Calculated properties

At the transition-state theory on HSE06-D3(BJ)//r2SCAN+rVV10 level, the reaction [C6H14Si]H* + RuO4 → [C6H14Si]ORuO2(OH)* at a full inhibitor layer of butyl(dimethylamino)dimethylsilane (bound by SiMe2(nBu)(NMe2) + H* → SiC6H15* + C2H7N; 0.7 per nm²) on methylated a-SiO<sub>2</sub> (SiOCH model) with 2.8 Si-CH<sub>3</sub> and 1.4 OH per nm² (1.45 nm² supercell, gas pressure 10 Pa) (remark: not checked against measurements; its electronic state is in doubt; one patch of a glass that a learned potential made; the slab may have a lower form; with estimated vibrations) shows a log10 of the net rate per site in s⁻¹, ignoring competing reactions (150 °C) of -4.4, a log10 of the net rate per site in s⁻¹, ignoring competing reactions (250 °C) of -3.3 and a log10 of the net rate per site in s⁻¹, ignoring competing reactions (350 °C) of -2.6.

At the transition-state theory on rev-vdW-DF2//r2SCAN+rVV10 level, the reaction Ru(EtCp)(dmpd) → C14H19Ru* + H* (by C-H scission; Ru(EtCp)(dmpd) = (2,4-dimethylpentadienyl)(ethylcyclopentadienyl)ruthenium) at a full inhibitor layer of butanal (bound by butanal → C4H7O* + ½ H2; 3.8 per nm²) on bare Ru(0001) (1.57 nm² cell, gas at 10 Pa) (remark: not checked against measurements; assumes that the H is carried off; with estimated vibrations) shows a log10 of the net rate per site in s⁻¹, ignoring competing reactions (150 °C) of -9.1, a log10 of the net rate per site in s⁻¹, ignoring competing reactions (250 °C) of -7.6 and a log10 of the net rate per site in s⁻¹, ignoring competing reactions (350 °C) of -6.5.

At the transition-state theory on optB88-vdW//r2SCAN+rVV10 level, the reaction EtOH → OEt* + H* (by O-H scission, opening one of the surface's Si-N bonds; EtOH = ethanol) on amorphous Si<sub>3</sub>N<sub>4</sub> surface with 4.3 NH<sub>2</sub> nm⁻² and 4.3 NH nm⁻² (1.16 nm² supercell, gas pressure 10 Pa) (remark: r2SCAN+rVV10 missed its lab check on sticking probabilities; its edge-sharing tetrahedra may be unusually reactive; one patch of a glass that a learned potential made; the product can fall back, so it assumes a further step that takes 1 s; the slab has a lower form) shows a log10 of the net rate per site in s⁻¹, ignoring competing reactions (150 °C) of -5.2, a log10 of the net rate per site in s⁻¹, ignoring competing reactions (250 °C) of -4.3, a log10 of the net rate per site in s⁻¹, ignoring competing reactions (350 °C) of -4.8 and a log10 of the net rate per site in s⁻¹, ignoring competing reactions (450 °C) of -5.8.

At the transition-state theory on optB88-vdW//r2SCAN+rVV10 level, the reaction [C6H4N3]* + Mo(CO)6 → [C6H4N3]Mo(CO)5* + CO at a full inhibitor layer of benzotriazole (bound by benzotriazole + OH* → C6H4N3* + H2O; 3.6 per nm²) on amorphous Al<sub>2</sub>O<sub>3</sub> film surface with an areal OH density of 7.2/nm² (1.11 nm² supercell, gas pressure 10 Pa) (remark: not checked against measurements; one patch of a glass that a learned potential made; the slab has a lower form; with estimated vibrations) shows a log10 of the net rate per site in s⁻¹, ignoring competing reactions (150 °C) of -13.0, a log10 of the net rate per site in s⁻¹, ignoring competing reactions (250 °C) of -10.6 and a log10 of the net rate per site in s⁻¹, ignoring competing reactions (350 °C) of -8.9.

According to transition-state theory on optB88-vdW//r2SCAN+rVV10, the reaction MoO2Cl2 → MoO2Cl* + Cl* at a full inhibitor layer of acetic acid (bound by AcOH → C2H3O* + O* + ½ H2; 3.9 per nm²), less one molecule per cell, on clean Mo(110) (1.54 nm² supercell, gas pressure 10 Pa) (remark: not checked against measurements; the product can fall back, so it assumes a further step that takes 1 s; with estimated vibrations) has a log10 of the net rate per site in s⁻¹, ignoring competing reactions (250 °C) of 4.2, a log10 of the net rate per site in s⁻¹, ignoring competing reactions (400 °C) of 4.0 and a log10 of the net rate per site in s⁻¹, ignoring competing reactions (550 °C) of 3.0.

At the transition-state theory on optB88-vdW//r2SCAN+rVV10 level, the reaction [C5H7O2]* + Hf(OiPr)4 → OiPr* + [C5H7O2]Hf(OiPr)3* (Hf(OiPr)4 = tetraisopropoxohafnium) at a full inhibitor layer of acetylacetone (enol) (bound by Hacac → C5H7O2* + ½ H2; 2.7 per nm²) on clean Cu(111) (1.48 nm² supercell, gas pressure 10 Pa) (remark: not checked against measurements; a product has no bond to the surface, and might desorb; an unconfirmed saddle; the product can fall back, so it assumes a further step that takes 1 s; with estimated vibrations) shows a log10 of the net rate per site in s⁻¹, ignoring competing reactions (150 °C) of 0.9, a log10 of the net rate per site in s⁻¹, ignoring competing reactions (250 °C) of -2.2 and a log10 of the net rate per site in s⁻¹, ignoring competing reactions (350 °C) of -4.3.

At the transition-state theory on rev-vdW-DF2//r2SCAN+rVV10 level, the reaction Mo(PhEt)2 → C16H19Mo* + H* (by C-H scission; Mo(PhEt)2 = bis(ethylbenzene)molybdenum) at a full inhibitor layer of butanethiol (bound by BuSH → C4H9* + S* + ½ H2; 2.7 per nm²) on bare W(110) (1.48 nm² cell, gas at 10 Pa) (remark: not checked against measurements; a structure isn't fully relaxed; an unconfirmed saddle; assumes that the H is carried off; the inhibitors move aside, over an unknown barrier; with estimated vibrations) shows a log10 of the net rate per site in s⁻¹, ignoring competing reactions (150 °C) of -6.9, a log10 of the net rate per site in s⁻¹, ignoring competing reactions (250 °C) of -6.2 and a log10 of the net rate per site in s⁻¹, ignoring competing reactions (350 °C) of -5.6.

According to transition-state theory on HSE06-D3(BJ)//r2SCAN+rVV10, the reaction O-H* + Hf(MeCp)2Me2 → O-Hf(MeCp)Me2* + MeCpH (Hf(MeCp)2Me2 = dimethylbis(methylcyclopentadienyl)hafnium) at a full inhibitor layer of (dimethylamino)trimethylsilane (bound by SiMe3(NMe2) + H* → SiC3H9* + C2H7N; 2.5 per nm²), less one molecule per cell, on amorphous HfO<sub>2</sub> film surface with an areal OH density of 6.7/nm² (1.19 nm² supercell, gas pressure 10 Pa) (remark: not checked against measurements; one patch of a glass that a learned potential made; with estimated vibrations) has a log10 of the net rate per site in s⁻¹, ignoring competing reactions (150 °C) of -20.3, a log10 of the net rate per site in s⁻¹, ignoring competing reactions (250 °C) of -16.8 and a log10 of the net rate per site in s⁻¹, ignoring competing reactions (350 °C) of -14.5.